Computed values

HSE06 on r2SCAN geometries gives an O atom (bonded to 3 In; 3.10 Å from the defect) at interstitial H (charge -1; as H on metal; nearest metals In at 1.9 Å, In at 2.1 Å, In at 3.0 Å, Zn at 3.3 Å and Ga at 3.6 Å) in amorphous In-Ga-Zn-O (In:Ga:Zn = 4:2:3) (remark: such values missed their lab check; a learned potential made the glass; usually not the lowest form at this charge) a ¹⁷O quadrupole coupling C_Q (eQV_zz/h) of 5.37 MHz.

DFT-r2SCAN gives an O atom (bonded to 2 In, 1 Ga and 1 Zn; to 1 In, 1 Ga and 1 Zn without the defect; 3.04 Å from the defect) at an O vacancy holding two H (charge 0; as two H on metals; the missing O was bonded to 2 In and 1 Zn; nearest metals In at 2.0 Å, Zn at 2.3 Å, In at 2.4 Å, Ga at 2.8 Å and Ga at 3.4 Å) in amorphous In-Ga-Zn-O (In:Ga:Zn = 3:2:1) (remark: such values missed their lab check; a learned potential made the glass) a ¹⁷O quadrupole coupling C_Q (eQV_zz/h) of -3.14 MHz and an asymmetry ηQ of the quadrupole coupling tensor of 0.78.

DFT-r2SCAN predicts that an O atom (bonded to 1 In and 3 Zn; 1.83 Å from the defect) at interstitial H (charge -1; as a hydroxyl; nearest metals Zn at 2.3 Å, Zn at 2.4 Å, Zn at 2.4 Å, Zn at 2.5 Å and In at 2.8 Å) in non-crystalline In-Zn oxide of metal composition In:Zn = 1:5 (remark: such values missed their lab check; a learned potential made the glass; it may ionize in a larger cell; metals trap two of the electrons, and in HSE06 such forms are almost never as stable as charge +1) has a ¹⁷O quadrupole coupling C_Q (eQV_zz/h) of 1.82 MHz and an asymmetry ηQ of the quadrupole coupling tensor of 0.68.

LAK on r2SCAN geometries predicts that an O atom (bonded to 1 In and 2 Ga; 3.86 Å from the defect) at interstitial H (charge -1; as a hydroxyl; nearest metals Ga at 2.5 Å, In at 2.7 Å, Zn at 3.0 Å, In at 3.4 Å and In at 3.5 Å) in amorphous phase of InGaZnO4 (270 K/ps quench) (remark: such values missed their lab check; a learned potential made the glass; it may ionize in a larger cell; metals trap two of the electrons, and in HSE06 such forms are almost never as stable as charge +1) has a ¹⁷O quadrupole coupling C_Q (eQV_zz/h) of 4.57 MHz.

DFT-r2SCAN gives an O atom (bonded to 1 In and 2 Ga; 3.03 Å from the defect) at an O vacancy holding two H (charge +2; as one H on metal and a hydroxyl; the missing O was bonded to 1 In and 2 Ga; nearest metals Ga at 1.6 Å, In at 2.1 Å, Ga at 2.7 Å, Ga at 3.0 Å and In at 3.2 Å) in non-crystalline In-Ga oxide of metal composition In:Ga = 1:1 (remark: such values missed their lab check; a learned potential made the glass; the sign means little, as η is near 1) a ¹⁷O quadrupole coupling C_Q (eQV_zz/h) of 3.36 MHz and an asymmetry ηQ of the quadrupole coupling tensor of 0.99.

HSE06 on r2SCAN geometries gives an O atom (bonded to 1 In and 3 Ga; to 3 Ga without the defect; 3.65 Å from the defect) at an O vacancy holding two H (charge 0; as two H on metals; the missing O was bonded to 2 In, 1 Ga and 1 Zn; nearest metals In at 1.6 Å, Ga at 1.8 Å, Zn at 2.7 Å, In at 3.3 Å and Ga at 3.8 Å) in amorphous In-Ga-Zn-O (In:Ga:Zn = 1:3:2) (remark: such values missed their lab check; a learned potential made the glass; the structure isn't a minimum in HSE06; includes a lasting rearrangement of the glass; the sign means little, as η is near 1) a ¹⁷O quadrupole coupling C_Q (eQV_zz/h) of -1.96 MHz.

DFT-r2SCAN gives an O atom (bonded to 1 Ga and 3 Zn; 3.33 Å from the defect) at an O vacancy holding one H (charge -1; as H on metal; the missing O was bonded to 4 Zn; nearest metals Zn at 1.5 Å, Zn at 1.7 Å, In at 2.1 Å, Zn at 2.7 Å and Zn at 3.3 Å) in amorphous In-Ga-Zn-O (In:Ga:Zn = 1:1:4) (remark: such values missed their lab check; a learned potential made the glass; it may ionize in a larger cell; metals trap two of the electrons, and in HSE06 such forms are almost never as stable as charge +1) a ¹⁷O quadrupole coupling C_Q (eQV_zz/h) of 2.85 MHz and an asymmetry ηQ of the quadrupole coupling tensor of 0.52.

r2SCAN with semicore states gives an O atom (bonded to 3 Ga at 1.82 to 1.91 Å) in amorphous In-Ga-Zn-O (In:Ga:Zn = 2:2:1) (undefected host, quenched structure no. 2) (remark: such values missed their lab check; a learned potential made the glass) a ¹⁷O quadrupole coupling C_Q (eQV_zz/h) of 5.92 MHz.

HSE06 on r2SCAN geometries gives an O atom (bonded to 3 In and 1 Zn; 4.00 Å from the defect) at interstitial H (charge +1; as a hydroxyl; nearest metals Zn at 2.4 Å, Ga at 2.5 Å, In at 2.6 Å, In at 2.7 Å and In at 2.7 Å) in amorphous In-Ga-Zn-O (In:Ga:Zn = 2:1:1) (remark: such values missed their lab check; a learned potential made the glass) a ¹⁷O quadrupole coupling C_Q (eQV_zz/h) of 2.09 MHz.

HSE06 on r2SCAN geometries predicts that an O atom (bonded to 2 In and 2 Zn; 2.73 Å from the defect) at an O vacancy (charge 0; the missing O was bonded to 2 In and 2 Zn; nearest metals Zn at 1.7 Å, In at 1.8 Å, In at 2.1 Å, Zn at 2.9 Å and Zn at 3.5 Å) in amorphous In-Zn oxide (In:Zn = 1:2) (remark: such values missed their lab check; a learned potential made the glass; it may ionize in a larger cell) has a ¹⁷O quadrupole coupling C_Q (eQV_zz/h) of 1.82 MHz.

DFT-r2SCAN gives an O atom (bonded to 3 In and 1 Zn at 1.95 to 2.29 Å) in amorphous In-Ga-Zn oxide (In:Ga:Zn = 2:1:2) (defect-free, quenched sample 3) (remark: such values missed their lab check; a learned potential made the glass) a ¹⁷O quadrupole coupling C_Q (eQV_zz/h) of -2.35 MHz and an asymmetry ηQ of the quadrupole coupling tensor of 0.44.

r2SCAN with semicore states predicts that an O atom (bonded to 5 In at 2.22 to 2.62 Å) in amorphous In-Zn oxide (In:Zn = 2:1) (defect-free, quenched sample 1) (remark: such values missed their lab check; a learned potential made the glass) has a ¹⁷O quadrupole coupling C_Q (eQV_zz/h) of -1.03 MHz.